{"formula": "tetragonal Rh5Mn2SiB2", "sg": "#127", "xc": "r2SCAN", "number of electrons in occupied 3d states per Mn atom": 5.4, "manganese 3d band centre (filled states only, Fermi level at zero) [eV]": -3.22, "number of electrons in occupied 4d states per Rh atom": 8.3, "rhodium 4d band centre (filled states only, Fermi level at zero) [eV]": -3.46, "number of electrons in occupied 3p states per Si atom": 2.7, "silicon 3p band centre (filled states only, Fermi level at zero) [eV]": -4.90}
{"formula": "monoclinic CdN2H6Br2", "sg": "#12", "xc": "r2SCAN+rVV10", "n-type DOS effective mass [m_e]": 0.34, "effective density of states in the conduction band at 300 K [per cm³]": 4.9e+18, "CB1–CB2 separation [eV]": 2.24, "effective mass of a hole (m*h) [m_e]": 1.9, "density-of-states mass md* for holes [m_e]": 5.6, "effective density of states for holes at T = 300 K [per cm³]": 3.4e+20}
{"formula": "MgPd4PtSb", "sg": "P4/mmm", "xc": "r2SCAN", "imaginary dielectric function ε2 (interband only) at 0.5 eV": 41, "imaginary dielectric function ε2 (interband only) at 0.75 eV": 26, "imaginary dielectric function ε2 (interband only) at 1 eV": 28, "imaginary dielectric function ε2 (interband only) at 1.25 eV": 48, "imaginary dielectric function ε2 (interband only) at 1.5 eV": 34, "imaginary dielectric function ε2 (interband only) at 2 eV": 23}
{"formula": "NaYbSiO4", "sg": "Pnma", "xc": "r2SCAN", "magnetisation μ0M [T]": 0.13}
{"formula": "Y4PNSe2", "sg": "P2/m", "xc": "HSE06", "calculated electronic band gap [eV]": 0.00}
{"formula": "hexagonal Rh6ZrGe4", "sg": "#187", "xc": "r2SCAN", "cell volume per atom [Å³/atom]": 15.1}
{"formula": "tetragonal AuPt9Sc2", "sg": "#123", "xc": "r2SCAN", "unscreened Drude ħω_p [eV]": 4.73, "lowest of the three principal unscreened plasma energies [eV]": 3.51, "percentage of solar radiation absorbed by an opaque slab [%]": 35, "visible transmittance T_vis at a film thickness of 10 nm [%]": 12, "hyperbolic spectral bandwidth Δ(ħω) [eV]": 0.00, "average interband ε₂ between 800 and 2500 nm": 45}
{"formula": "Rb3(B12H12)Cl", "sg": "R-3m", "xc": "HSE06", "calculated minimum direct band gap [eV]": 6.46, "calculated band gap in the presence of spin-orbit coupling [eV]": 6.40}
{"formula": "tetragonal Na4SeS", "sg": "#123", "xc": "r2SCAN", "energy above the hull (EAH) [meV/atom]": 4, "energy of cohesion [eV per atom]": 2.90, "mass per unit volume [g cm⁻³]": 2.29}
{"formula": "orthorhombic Cu3NiCa4", "sg": "#25", "xc": "r2SCAN", "minimum nickel–copper bond distance d_min [Å]": 2.39, "Cu–Cu nearest-neighbor distance [Å]": 2.42, "minimum calcium–nickel bond distance d_min [Å]": 2.90, "minimum calcium–copper bond distance d_min [Å]": 2.93}
{"formula": "NiPd3Ga", "sg": "C2/m", "xc": "r2SCAN", "formation enthalpy [eV per atom]": -0.32}
{"formula": "CsLiNpSe3", "sg": "Cmcm", "xc": "r2SCAN+rVV10", "n-type DOS effective mass [m_e]": 4.6, "effective density of states in the conduction band at 300 K [per cm³]": 2.5e+20, "energy separation to the next conduction band of the same spin [eV]": 0.04, "energy of the opposite-spin conduction band minimum above the CBM [eV]": 0.95, "effective mass of a hole (m*h) [m_e]": 2.7, "density-of-states mass md* for holes [m_e]": 3.4}
{"formula": "orthorhombic zirconium chloride", "sg": "#29", "xc": "r2SCAN+rVV10", "mean Bader atomic volume of zirconium [Å³]": 12.0, "mean Bader atomic volume of chlorine [Å³]": 30.8}
{"formula": "orthorhombic Pd8Ca2As", "sg": "#38", "xc": "r2SCAN", "cell volume per atom [Å³/atom]": 18.4}
{"formula": "triclinic Nb6SI9", "sg": "#2", "xc": "r2SCAN+rVV10", "Bader partial charge averaged over Nb sites [e]": 0.99, "Bader partial charge averaged over S sites [e]": -1.38, "Bader partial charge averaged over I sites [e]": -0.51}
{"formula": "cubic Sn4InMg8", "sg": "#221", "xc": "r2SCAN", "imaginary dielectric function ε2 (interband only) at 3 eV": 23, "imaginary dielectric function ε2 (interband only) at 5 eV": 3.0}